ordered Sc₀.₂₅Al₀.₇₅N (space group Cm), fixed GaAl₃N₄ cell; HSE03; calculated minimum vertical band gap 5.249 eV